First-principles data

tetragonal lead titanium tin oxide Pb2TiSnO6 in I4mm | MACE-MPA-0 (machine-learned potential) | elastic tensor component C44: 1.28 GPa | VRH Poisson's ratio: 0.394